Al2RuHf6 (P-62m), neutral Hf-site vacancy (V_Hf) (13-fold site), supercell size: 27 atoms | AM05 | density of states N(E) averaged over approximately EF ± 0.4 eV: 0.978 states/eV per atom
Sc3Mn2IrSn3 (Amm2) | DFT-r2SCAN | density of states N(E) averaged over approximately EF ± 0.4 eV: 0.505 states/eV per atom | spin polarization near the Fermi level: -15.77 % | largest single-site spin moment (m_max): 3.855 μ_B